| crystal | case | functional | remark | dopant or impurity segregation energy, bulk Au substitutional site as zero (negative if trapped) [eV] |
|---|---|---|---|---|
| Pb segregated at the Σ7 (321)[-111] symmetric tilt grain boundary in fcc Au | substituting on the most compressed Au site, one solute atom per 0.95 nm² | r²SCAN | this method missed its lab check | -0.07 |